First-principles data

Mg₃ZnO₄ in Cmmm, orthorhombic, -1.6% strain applied along the [010] axis; GW (G0W0@PBE); theoretical min. direct gap: 5.365 eV